strontium calcium iron arsenide SrCaFe4As4 (No. 65) by PBE (remark: doubtful) → energy of mixing from SrFe2As2 and CaFe2As2 in the I4/mmm structure 9.869 meV/atom